| Crystal | Symmetry | System | Functional | Remark | Result |
|---|---|---|---|---|---|
| reaction Pt(CH3)3(Cp)* → Pt(CH3)2(Cp)* + CH3* on Pt(111) | - | - | RPBE//rev-vdW-DF2 | the reactant is unbound in this method, so this means little | Ea from the adsorbed reactant 1.48 eV |
| TiSi2 | Fddd | Ca migration by the vacancy mechanism, on Si's site, paired with a vacancy of Si, axes a < b < c | PBEsol on r2SCAN geometries | not checked against measurements | solute–vacancy binding energy (positive = attractive) 1.48 eV |
| amorphous Ga2O3 | - | one N2 molecule, at one cell's bottleneck, in a ring of 5 Ga and 5 O atoms, centred 1.68 Å from the nearest atom of the undisturbed glass, closest contact N to O 2.17 Å | PBE0-D3(BJ) on r2SCAN+rVV10 geometries | not checked against measurements; a learned potential made the glass; for the intact gas, which may also react with the glass; a lower path may be missing | bottleneck energy of the easiest permeation path through the glass, relative to the permeant in vacuum 4.62 eV; overall diffusion barrier along the optimal minimum-energy path (MEP) through the glass, referenced to the lowest-energy site 3.73 eV |
| Al(N(CH₃)₂)3* → Al(N(CH₃)₂)2* + N(CH₃)₂* on the mixed Al/Sc-terminated (111) surface of Al₃Sc with 5.4 I/nm² preadsorbed | - | slab cell with a surface area of 2.03 nm² | rev-vdW-DF2 | this method missed its lab check on clean surfaces' barriers; it binds differently on the clean surface | ETS(covered) − ETS(clean), both relative to the gas phase 1.74 eV |
| rutile TiO2 | P42/mnm | Ga on Ti's site next to a vacancy of O, charge 0, spin 1/2, about C1 symmetry, nucleus: O with 3 Ti at 1.84 to 2.02 Å, 2.02 Å from the atom with the most spin | HSE06 | the defect's images may have set the spin's place | integrated p spin density inside the atomic PAW sphere -0.009 electrons |
| antipolar orthorhombic (Pbca) HfO2 with Sc on 3.12% of the cation sites and H on 1.56% of the anion sites | - | stress-free, one quasi-random Hf31ScO63H cell | r2SCAN | not checked against measurements | shortest lattice parameter of the pseudocubic cell 5.005 Å; middle pseudocubic lattice parameter 5.064 Å; largest of the three pseudocubic cell lengths 5.225 Å |
| single Ta atom on suspended pristine single-layer 1H-MoS₂, 6% biaxial tension applied | - | at the minimum-energy position | r2SCAN+rVV10 | - | normal distance to the central plane of the 2D layer 0.00 Å; Bader partial charge of tantalum 1.66 e; Hirshfeld spin population of Ta, N↑ − N↓ 0.20 Bohr magnetons; net spin moment 1 Bohr magnetons; shortest tantalum–sulfur distance 2.42 Å; shortest tantalum–molybdenum distance 2.59 Å |
| CH3 adsorbed on Si-terminated CoSi2(111) precovered with 2.7 Me-amd per nm² | - | 1.49 nm² cell, Me-amd: N,N'-dimethylacetamidinate | rev-vdW-DF2 | this method missed its lab check on clean surfaces; the layer has a lower arrangement that the search missed | E_ads (negative if bound) -2.49 eV |
| α-cristobalite SiO₂(101) with a single-silanol density of 4.9 nm⁻² | - | reaction O-Sc(C5H5)2* + H2O → O-Sc(C5H5)(OH)* + CpH (co-reactant's ligand exchange; following O-H* + ScCp3 → O-Sc(C5H5)2* + CpH; the grafted Sc is bonded to one O and one OH of the surface), A_cell = 1.63 nm² | transition-state theory on RPBE//r2SCAN+rVV10 | r2SCAN+rVV10 missed its lab check on barriers | log10 of the barrier-crossing rate in s⁻¹ per vacant site from the gas phase at 300 °C and 1 Torr 2.1; log10 of the barrier-crossing rate in s⁻¹ per vacant site from the gas phase at 400 °C and 1 Torr 2.1; base-10 logarithm of the forward reaction rate constant (s⁻¹) from the adsorbed complex at 100 °C 1.1; base-10 logarithm of the forward reaction rate constant (s⁻¹) from the adsorbed complex at 200 °C 3.3; base-10 logarithm of the forward reaction rate constant (s⁻¹) from the adsorbed complex at 300 °C 4.8; base-10 logarithm of the forward reaction rate constant (s⁻¹) from the adsorbed complex at 400 °C 5.8 |
| hydroxylated monoclinic HfO2(-111), with 2.3 terminal OH and 2.3 bridging OH per nm² | - | band of the symmetric stretch of H bonded to Hf and Si (mixed with the antisymmetric stretch of H bonded to Hf and Si; 2 modes per cell) at the reacting site after the step O-H* + SiH3(NSi2H6) → O-SiH3* + disilazane, 1.3 nm² cell | r2SCAN+rVV10 | not checked against measurements; the product may have lower forms | surface-normal component of the infrared intensity per cell 100 km/mol |
| sp²-hybridized amorphous BN | - | reaction B-N + H2S → B-SH + H-N of one molecule with one B-N bond, attack on the B of an BN3 unit at one 1.41 Å bond chosen for a low saddle point, leaving N shared by 3 B at 112° and 123° to that bond | r2SCAN+rVV10 | the glass is a bond-switching model; the attacked bond doesn't fully break | calculated Γ-point band gap of the product supercell 2.42 eV |
| S adatom on single-layer 1T-HfS₂ | - | - | HSE06+D3(BJ)//r2SCAN+rVV10 | not checked against measurements | atomic adsorption energy with respect to the isolated atom (negative means binding) -2.200 eV |
| the reaction Ni(CO)4* → Ni(CO)3* + CO* on Si-terminated NiSi2(111) precovered with 2.6 N(CH3)2 per nm² | - | 1.15 nm² cell | harmonic transition-state theory on RPBE//rev-vdW-DF2 | may be too fast, as any rise to the separated fragments isn't counted | log10 of the probability of reaction per impinging gas molecule at 300 °C, provided the layer does not block it -26.2 |
| amorphous In-Ga oxide (In:Ga = 1:1) | - | In atom (bonded to 5 O at 2.01 to 2.45 Å), defect-free, quenched sample 7 | r2SCAN with semicore states | such values missed their lab check, which had only other elements; a learned potential made the glass | indium-115 quadrupolar coupling C_Q -304 MHz |
| gaseous BrF5 | - | name: bromine pentafluoride | binary-encounter-Bethe (BEB) theory on Hartree-Fock orbitals with an ωB97M-V threshold | this method missed its lab check | maximum total EI cross section 7.46 Å² |
| tetragonal CaCu₉Cd₂ | P4/mbm | relaxed using the r2SCAN functional | r2SCAN with spin–orbit coupling | - | ballistic-limit conductance per cross-sectional area, current crossing the (001) plane 0.581 ×10¹⁵ S/m²; ballistic-limit conductance per cross-sectional area, current crossing the (100) plane 0.687 ×10¹⁵ S/m²; ballistic-limit conductance per cross-sectional area, current crossing the (110) plane 0.672 ×10¹⁵ S/m²; ballistic-limit conductance per cross-sectional area, current crossing the (101) plane 0.618 ×10¹⁵ S/m²; ballistic-limit conductance per cross-sectional area, current crossing the (111) plane 0.647 ×10¹⁵ S/m² |
| wurtzite GaN | P63mc | S on N's site next to a vacancy of N, net spin 1 μB at charge +1 and 0 μB at charge 0 | r2SCAN | such values missed their lab check | emission bandwidth at 0 K for hole capture by a center of charge 0 0.38 eV |
| aqueous cleavage of the Hf-O bond of Hf(OH)3-OZr(OH)3 (a cluster model of doped or mixed HfO2) by acid hydrolysis with H3O⁺ | - | 3 additional explicit water molecules, 1 M etchant, hydrolysis | ωB97M-V/SMD//B3LYP-D4 | this method missed its lab check; a lower path may exist; the metal has fewer neighbors than in many solids, so may react far more easily than its film; the metal may hold too few waters; ωB97M-V's barriers on metals are below measured ones; forms with a further bridge, which can be much lower, were left out | gas-phase electronic energy component of the Gibbs free energy of activation at 25 °C 49.6 kJ/mol; implicit-solvent correction to the activation free energy at 25 °C 10.6 kJ/mol; ΔZPE term of the free-energy barrier ΔG‡ at 25 °C 1.2 kJ/mol; thermal enthalpy contribution to the Gibbs free energy of activation at 25 °C -5.8 kJ/mol; −TΔS‡ at 25 °C 12.1 kJ/mol |
| Al | Fm-3m | Cu-F pair (Cu on Al's site and F off-centre on a vacant Al site), 108-site supercell, 4.51 Å apart, on lattice sites 4.88 Å apart, sharing 1 host neighbour, F beside 3 Al | RPBE on rescaled r2SCAN geometries | the same calculation in r2SCAN missed its lab check on indium's pairs in Cu and Ag; may include binding to the vacancy beside F; may not be converged with the k-mesh | binding energy Eb (positive values indicate an attractive interaction) 0.028 eV |
| Al8SbAs7 | F-43m | B on Sb's site, an ordered alloy | HSE06 | may be too deep | (−/0) charge transition level above the VBM 0.13 eV; (−/0) charge transition level below the CBM 1.53 eV; (2−/−) charge transition level above the VBM 0.60 eV; (2−/−) charge transition level below the CBM 1.06 eV |
| protolytic elimination of HCl from SiH₂Cl₂ + HBr to form SiH₂BrCl in the gas phase | - | - | transition-state theory with Eckart tunneling on PW6B95-D3(BJ)//ωB97X-D3(BJ) | the same calculation in ωB97M-V missed its lab check on rates | base-10 logarithm of the limiting high-pressure rate constant k∞ in cm³ molecule⁻¹ s⁻¹ at 100 °C -32.5; base-10 logarithm of the limiting high-pressure rate constant k∞ in cm³ molecule⁻¹ s⁻¹ at 200 °C -28.3; base-10 logarithm of the limiting high-pressure rate constant k∞ in cm³ molecule⁻¹ s⁻¹ at 300 °C -25.5; base-10 logarithm of the limiting high-pressure rate constant k∞ in cm³ molecule⁻¹ s⁻¹ at 400 °C -23.6 |
| N dangling bond (backed by two Si) with added H near the interface of SiO2 on Si3N4 (model 2) | - | d_int = 1.6 Å (in a-Si₃N₄, from interface #2) | HSE06 | one site in one model; a lower structure may be missing; not checked against measurements | passivation reaction energy referenced to H₂ molecules, with the Fermi level at mid-gap of amorphous Si₃N₄ (negative = exothermic) -1.54 eV |
| gas-phase dissociative ionization e⁻ + MnCp(CO)2(NCMe) → MnCp(CO)(NCMe) + CO⁺ + 2 e⁻ | - | NCMe: acetonitrile | B2GP-PLYP-D3(BJ)//ωB97X-D3(BJ) | not checked against measurements; the double hybrid and the other functionals disagree; a ground state's spin is unsure; spin-contaminated | Eth (thermochemical, 0 K) 17.11 eV |
| gaseous tBu | - | name: tert-butyl radical | binary-encounter-Bethe (BEB) theory on G0W0 levels//ωB97X-D3(BJ) | not checked against measurements | Maxwell-averaged electron ionisation rate coefficient ⟨σv⟩ at Te = 2 eV 4.3e-16 m³/s; Maxwell-averaged electron ionisation rate coefficient ⟨σv⟩ at Te = 3 eV 2.7e-15 m³/s; Maxwell-averaged electron ionisation rate coefficient ⟨σv⟩ at Te = 5 eV 1.6e-14 m³/s; Maxwell-averaged electron ionisation rate coefficient ⟨σv⟩ at Te = 10 eV 8.3e-14 m³/s |